the reaction CH2NH2* → CHNH2* + H* on Ir(111)
functional: harmonic transition-state theory on optB88-vdW//rev-vdW-DF2
remark: the same calculation in rev-vdW-DF2 missed its lab check on barriers
log10 of the forward rate constant in s⁻¹ at 200 °C: 7.3
log10 of the forward rate constant in s⁻¹ at 300 °C: 8.3
log10 of the forward rate constant in s⁻¹ at 400 °C: 9.0
log10(k_rev/s⁻¹) at 300 °C, per site at unit coverages: 6.8

decomposition of adsorbed RuO3(OH) to adsorbed RuO3 and adsorbed OH on the Ru(0001) surface
functional: harmonic transition-state theory on r2SCAN+rVV10//rev-vdW-DF2
remark: the same calculation in rev-vdW-DF2 missed its lab check on barriers
log10 of the forward rate constant in s⁻¹ at 200 °C: 11.3
log10 of the forward rate constant in s⁻¹ at 300 °C: 11.6
log10 of the forward rate constant in s⁻¹ at 400 °C: 11.9
log10(k_rev/s⁻¹) at 300 °C, per site at unit coverages: 7.7

reaction N2H4* + O* → NH2NH* + OH* on the Mo(321) surface
functional: harmonic transition-state theory on r2SCAN+rVV10//rev-vdW-DF2
remark: the same calculation in rev-vdW-DF2 missed its lab check on barriers; the barrier may be too low, as DFT didn't follow the whole path
200 °C forward rate constant per site at unit coverages, log10(k/s⁻¹): 8.1
300 °C forward rate constant per site at unit coverages, log10(k/s⁻¹): 8.8
400 °C forward rate constant per site at unit coverages, log10(k/s⁻¹): 9.3
log10(k_rev/s⁻¹) at 300 °C, per site at unit coverages: 5.3

CH3OH* → CH3O* + H* on Rh(111) already carrying 9.9 × 10¹⁴ CO/cm², 1.01 nm² surface supercell
functional: harmonic transition-state theory on r2SCAN+rVV10//rev-vdW-DF2
remark: the same calculation in rev-vdW-DF2 missed its lab check on clean surfaces' barriers; the barrier may be too high, as the path starts above the reactants' lowest state; the slab's lower magnetic state isn't used
log10 of the forward rate constant in s⁻¹ at 200 °C: -0.6
log10 of the forward rate constant in s⁻¹ at 300 °C: 1.8
log10 of the forward rate constant in s⁻¹ at 400 °C: 3.4
log10(k_rev/s⁻¹) at 300 °C, per site at unit coverages: 4.0
log₁₀ of the reaction probability per gas-surface collision at 300 °C, without blocking by the layer: -7.2